Computed values

We ran a mean-field microkinetic model on r²SCAN+rVV10//rev-vdW-DF2 (worse than guessing on published processes) on thermal ALD of Ir on Ir(211) using IrF6 and H2 (doses: 10 Pa for 2 s then 100 Pa for 10 s, with 5 s purges) (remark: this model missed its lab check; every site acts as a step edge in the model; no growth of Ir; that may be false, as this functional puts deposition too far uphill; a gap in growth may be false, as a full layer can jam in the model) and found that its net Ir growth per cycle (100 °C) is -0.0083 atoms/nm². We ran a mean-field microkinetic model on r²SCAN+rVV10//rev-vdW-DF2 (worse than guessing on published processes) on a thermal ALD recipe for IrSi (pulse order: Ir(acetylacetonate)3, Si2H6) on IrSi(011) with Si surface termination (b < a < c cell) (doses: 10 Pa for 2 s then 100 Pa for 10 s, with 5 s purges, acac: acetylacetonate) (remark: this model missed its lab check; growth from the precursor alone may be false; the model has no sink for the precursor's carbon, so any that stays limits growth; unlimited, CVD-like growth from an endless supply of gas, off the film's composition, with solid C favoured) and found that its net Ir growth per cycle (400 °C) is 4.5 atoms/nm² and its net Si growth per cycle (400 °C) is 7.5 atoms/nm².